First-principles data

At the PBE level, LiC (Immm) ((100) biaxial strain, ε = -0.75%) shows a m_e* of 0.60 m_e.

At the PBE level, Cd₂SeTe (R3̄m) (in the Sn₂SeTe lattice) shows a density of states within about 0.2 eV of the Fermi energy of 0.376 states/eV per atom and a Fermi velocity averaged over the Fermi surface of 3.678 10⁵ m/s.

At the r2SCAN level, ThS₂ (thorium(IV) sulfide) (Pnma) (in the ThSe₂ lattice) shows a minimum optical phonon frequency ω_min at the Γ point (imaginary modes negative) of 14.20 1/cm.

According to PBEsol+D3(BJ), Ga₂TeSe (P6̄m2) (ε_[11̄00] = +1.6%, uniaxial) has a volume of 26 Å^3/atom.

According to MACE-MPA-0 (machine-learned potential), V₆CuNi (Pm3̄) has a longitudinal sound velocity v_l (polycrystalline) of 5.495 km/s, a v_t (polycrystal) of 2.851 km/s and a Debye temperature from elastic constants of 406.3 K.

According to rev-vdW-DF2, LiBS₂ (lithium metathioborate) (P3m1) (ε_[0001] = -2%, uniaxial) has a hole effective mass (harmonic mean over directions) of 0.873 m_e, a strain energy of 2.404 meV per atom and a uniaxial normal stress (compression negative) of -2.585 GPa.

According to PBEsol, Li₄CoF₇ (F4̄3m) has a volume of 12 Å^3/atom.

According to PET-MAD-S 1.6+D3(BJ) (machine-learned potential), PbHgS2 (P3m1) has an E_f of -0.4 eV atom⁻¹.

According to PBEsol+D3, Li₂CdSnS₄ (I4̄2m) has a B_0 of 45 GPa.

According to r2SCAN, BaCd2PAs (P4mm) has a hole effective mass (harmonic mean over directions) of 0.395 m_e.

According to PBE, IrCo2 (P-3m1) (at 10 GPa) (remark: not the ground state) has a density of states within about 0.2 eV of the Fermi energy of 1.277 states/eV per atom, a Fermi velocity averaged over the Fermi surface of 3.288 10⁵ m/s, a spin polarisation near the Fermi level of -13.78 % and a largest local spin magnetic moment μ_spin of 1.609 μ_B.

At the AM05 level, HfSiC₂ (R3m) shows a volume of 13 Å^3/atom.

At the LDA level, InGaPAs (P3m1) (+2.4% biaxial strain in the (0001) plane, other dimensions held) shows a calculated E_g of 0.0 eV.

At the PBE level, W2B (I4/mcm) (-3% biaxial strain in the (001) plane) shows a lattice strain Δd/d_0 of the (001) planes of 3.077 %.

According to MACE-MPA-0 (machine-learned potential), GaAl3O6 (R3) (+1.5% biaxial strain in the (0001) plane) has a strain energy of 6.361 meV per atom and a direction-averaged in-plane stress σ_ip (positive for tension) of 7.383 GPa.

At the PBE level, Cs₂ClBr (C2/m) ((001) biaxial strain, ε = -0.8%) shows a lattice constant a of 16.82 angstrom, a lattice parameter b of 5.071 angstrom, a cell length c of 8.939 angstrom, a ρ_calc of 3.375 g/cc, a nearest-neighbor distance averaged over all atoms of 3.574 angstrom and a minimum first-shell coordination distance d_min of Br of 3.632 angstrom.

At the LDA level, AlB₄N₄P (R3m) (remark: doubtful: it includes the strain energy of another functional's geometry) shows an E_f of -1.1 eV atom⁻¹.

At the GFN1-xTB (tight binding) level, Ga₃AlN₄ (P4̄3m) (+1.6% (001) biaxial strain, out-of-plane dimension fixed) shows a minimum optical phonon frequency ω_min at the Γ point (imaginary modes negative) of 120.0 1/cm.

According to r2SCAN, 4H-silicon carbide (P6₃mc) ((112̄0) biaxial strain, ε = +1%) has a hole effective mass (harmonic mean over directions) of 0.634 m_e. Experimentally, unstrained SiC (4H, P63mc) has a hole mass of 1 m_e (density-of-states).

At the LDA level, Mn₂P₂S₃Se₃ (Cm) (remark: doubtful) shows a hole effective mass (harmonic mean over directions) of 0.849 m_e.

According to PBE, Sr2Cl2BrI (R3m) (+3.6% biaxial strain in the (0001) plane) has a m_e* of 0.35 m_e.

At the rev-vdW-DF2 level, ZnSn₃O₄ (P4mm) shows a hole effective mass (harmonic mean over directions) of 0.913 m_e.

At the MACE-MPA-0 (machine-learned potential) level, CaSrTi2O6 (Pmm2) (+2.25% uniaxial strain along [100], other dimensions held) shows a strain energy of 5.032 meV per atom and a uniaxial normal stress (compression negative) of 5.651 GPa.

At the PBEsol level, BC₂As (Pmm2) shows a maximum first-shell B–neighbour separation r_max of 1.684 angstrom.

According to BLYP, Zn₂Ag₃In₃ (P6̄m2) (remark: doubtful: it relaxed to a cell whose proportions differ from the given one's by over 8%) has a density of states within about 0.2 eV of the Fermi energy of 0.320 states/eV per atom.

At the rSCAN level, a sheet of WMoSe4 shows an ionisation energy of 5.5 eV.

At the MACE-MPA-0 (machine-learned potential) level, Ge₄SSe₂Te (Pmm2) (remark: without LO-TO splitting) shows a highest Γ-point phonon frequency of 240 1/cm.

At the AM05 level, ScTiN₂ (R3̄m) shows a calculated E_g of 0.0 eV.

At the LDA level, tetragonal BTO (ε_[001] = -4.5%, uniaxial) shows a m_e* of 0.59 m_e. In experiments on BaTiO3 (P4mm), the electron mass is 6.5 m_e (n-type).

At the PET-OMat-S (machine-learned potential) level, CsYZr2O6 (P4/mmm) shows a volume of 14 Å^3/atom.

At the PBE level, TiMoN₂ (P4/mmm) shows a density of states within about 0.2 eV of the Fermi energy of 0.600 states/eV per atom and a Fermi velocity averaged over the Fermi surface of 5.236 10⁵ m/s.

At the PET-OMat-S (machine-learned potential) level, InGaAlP3 (P3m1) shows an E_f of -0.4 eV atom⁻¹.